{"compound": "Mg6SrZn4", "space_group": "P-6m2", "system": "neutral V(Mg) (11-fold site), 33-atom cell, chemical potentials of the pure elements", "method": "DFT-HSE06", "remark": "doubtful: it includes the strain energy of another functional's geometry", "formation enthalpy [eV]": 1.2}
{"compound": "NiPdSnZr", "space_group": "F-43m", "system": "neutral Ni(Sn), 32-atom cell, chemical potentials of the pure elements", "method": "SevenNet-0 (machine-learned potential)", "formation enthalpy [eV]": 0.6}
{"compound": "Cd3SnS4", "space_group": "P4/mmm", "system": "neutral Sn-on-Cd antisite (site 2 of 2), 32-atom cell, from the pure elements", "method": "DFT-PBEsol", "formation enthalpy [eV]": 0.3}
{"compound": "AgAu4Cu2Sn5", "space_group": "P3m1", "system": "neutral V(Au) (site 2 of 4), 36-atom cell, chemical potentials of the pure elements", "method": "DFT-r2SCAN", "formation enthalpy [eV]": 0.6}